Simulation summary

| formula | space group | functional | result |
|---|---|---|---|
| CuPdCl4 | P-1 | r2SCAN+rVV10 | Cu–Cl nearest-neighbor distance 2.27 angstrom; Pd–Cl nearest-neighbor distance 2.30 angstrom |
| triclinic N8H20P4O12 | P-1, #2 | r2SCAN+rVV10 | N–H nearest-neighbor distance 1.02 angstrom; P–O nearest-neighbor distance 1.48 angstrom |
| Ni2Ir | Cmcm | r2SCAN | nearest-neighbour spacing d(Ni–Ni) 2.44 angstrom; Ni–Ir nearest-neighbor distance 2.56 angstrom |
| monoclinic PuTl2O4 | C2/m, #12 | r2SCAN | Pu–O nearest-neighbor distance 1.84 angstrom; Tl–O nearest-neighbor distance 2.88 angstrom |
| tetragonal Rh2MnZr3 | P4/mmm, #123 | r2SCAN | Zr–Rh nearest-neighbor distance 2.80 angstrom; Zr–Mn nearest-neighbor distance 2.90 angstrom |
| Cs2Hg(NO3)2 | C2/m | r2SCAN | N–O nearest-neighbor distance 1.25 angstrom; Cs–O nearest-neighbor distance 3.15 angstrom; Hg–O nearest-neighbor distance 3.22 angstrom |
| orthorhombic Ni6WNb | Pmm2, #25 | r2SCAN | nearest-neighbour spacing d(Ni–Ni) 2.45 angstrom; Nb–Ni nearest-neighbor distance 2.51 angstrom; W–Ni nearest-neighbor distance 2.51 angstrom |
| tetragonal AgPd4La2Si3 | P-4m2, #115 | r2SCAN | Pd–Si nearest-neighbor distance 2.38 angstrom; Pd–Ag nearest-neighbor distance 2.61 angstrom; La–Pd nearest-neighbor distance 3.24 angstrom |